Compound, Symmetry, System, Functional, Remark, Result, measured
orthorhombic V2TaNbO8, C222, -, PBE, -, a 5.508 angstrom; cell length b 9.837 angstrom; lattice parameter c 5.508 angstrom; density 5.605 g/cm³; average nearest-neighbor distance ⟨d_NN⟩ 1.990 angstrom; shortest O–neighbor distance in the first coordination shell 1.982 angstrom, -
SrSc2TiO6, P4/mmm, -, PBEsol, -, a 3.916 angstrom; lattice parameter c 8.089 angstrom; density 4.303 g/cm³; average nearest-neighbor distance ⟨d_NN⟩ 2.121 angstrom, -
tetragonal Cu5FBr4, I4/mmm, P = 3 GPa, r2SCAN, doubtful, a 8.429 angstrom; lattice parameter c 5.023 angstrom; average nearest-neighbor distance ⟨d_NN⟩ 2.344 angstrom; shortest Br–neighbor distance in the first coordination shell 2.463 angstrom; maximum first-shell bond length around bromine 2.652 angstrom, -
AgIn, P-6m2, -, PBEsol, -, a 3.165 angstrom; lattice parameter c 4.583 angstrom; density 9.300 g/cm³; average nearest-neighbor distance ⟨d_NN⟩ 2.931 angstrom; shortest In–neighbor distance in the first coordination shell 2.931 angstrom; maximum first-shell bond length around indium 3.165 angstrom, -
trigonal ordered Mg0.5Cd0.5Te, P3m1, -, LDA, -, a 4.528 angstrom; lattice parameter c 7.394 angstrom; density 4.956 g/cm³; average nearest-neighbor distance ⟨d_NN⟩ 2.769 angstrom; shortest Cd–neighbor distance in the first coordination shell 2.784 angstrom; maximum first-shell bond length around cadmium 2.784 angstrom, -
wurtzite CdTe, -, -, PBEsol, -, a 4.569 angstrom; lattice parameter c 7.495 angstrom; density 5.884 g/cm³; average nearest-neighbor distance ⟨d_NN⟩ 2.801 angstrom, "a = 4.57, c = 7.47 Å (hexagonal), density 5.9 g/cm³ (wurtzite, 300 K)"
Ta2O5, Pmm2, -1.6% biaxial strain in the (001) plane, LDA, -, a 3.752 angstrom; cell length b 7.127 angstrom; lattice parameter c 6.227 angstrom; density 8.813 g/cm³; average nearest-neighbor distance ⟨d_NN⟩ 1.912 angstrom; shortest Ta–neighbor distance in the first coordination shell 1.893 angstrom, unstrained Ta2O5 (phase not stated): density 8.2 g/cm³ (printed as specific gravity)
tetragonal zircon BiVO4, -, +1.2% uniaxial deformation along [110], PBE, -, a 7.409 angstrom; lattice parameter c 6.474 angstrom; density 6.056 g/cm³; average nearest-neighbor distance ⟨d_NN⟩ 1.846 angstrom; shortest V–neighbor distance in the first coordination shell 1.730 angstrom; maximum first-shell bond length around vanadium 1.730 angstrom, "unstrained BiVO4 (dreyerite, I41/amd): density 6.25 g/cm³ (X-ray); unstrained BiVO4 (dreyerite, zircon type, I41/amd): a = 7.303 Å (single crystal, X-ray diffraction)"